{"formula": "HfPt2", "case": "slab model of the (101) surface, ~13 Å slab cut parallel to the {301} planes of the tetragonal parent structure", "xc": "optB86b-vdW", "D(E) averaged from about 0.2 eV below to about 0.2 eV above EF [states/eV per atom]": 0.461}
{"formula": "LiCu3TiTe4", "sg": "P-43m, cubic", "case": "neutral point defect Li_Ti, pure-element reservoirs, 36-atom supercell", "xc": "SCAN+rVV10", "remark": "doubtful: it includes the strain energy of another functional's geometry", "defect formation enthalpy ΔHf [eV]": 2.03}
{"formula": "Ta2NbN3", "sg": "P6_3/mmc, hexagonal", "case": "neutral point defect V_N (next to 3 Nb and 3 Ta), supercell of 48 atoms", "xc": "SOGGA", "D(E) averaged from about 0.4 eV below to about 0.4 eV above EF [states/eV per atom]": 0.309}
{"formula": "NbIr", "sg": "Pmma, orthorhombic", "case": "point defect Mg_Nb (site 2 of 2), site fraction 1/12", "xc": "AM05", "remark": "doubtful: it includes the strain energy of another functional's geometry", "substitution energy E_sub [eV]": 0.95}